formula; space group; case; functional; substitution energy [eV]
zircon-type LuVO4; #141; Na dopant on a vanadium site, on 1 of 6 sublattice sites; r2SCAN; 13.24